MgGa₆Al₅Nb₃O₂₄ (space group Cm); r2SCAN meta-GGA (remark: without LO-TO splitting); highest zone-center phonon 835 cm⁻¹
β-cristobalite silicon(IV) oxide (space group I4̄2d); r2SCAN meta-GGA; hydrostatic piezoelectric coefficient 0.0 pC/N; largest piezoelectric shear coefficient 6.4 pC/N; largest coupling of a shear thickness vibration 2.0 %